Calculated properties

DFT (r2SCAN) gives O2ScY [R-3m] a daylight transmittance of a 10 nm film of 59 %.

r2SCAN+rVV10 predicts that H2NpO6P2 [P-3m1] has a zz component of the O electric-field-gradient tensor in its principal axis system of 8.70 ×10²¹ V/m², a (V_xx − V_yy)/V_zz at the O site of 0.07, an O quadrupolar coupling magnitude of 5.39 MHz and a frequency of the uppermost O NQR line of 1.61 MHz.

r2SCAN+rVV10 shifted to the HSE06 gap predicts that At2Cl4Cs2Pd [I4/mmm] has a refractive index at a wavelength of 589 nm of 2.73.

DFT (r2SCAN) gives Ga2O4Pb [Ama2] a Pb RMS displacement per axis at 0 K of 0.036 Å, a Ga RMS displacement per axis at 0 K of 0.039 Å and an O RMS displacement per axis at 0 K of 0.062 Å.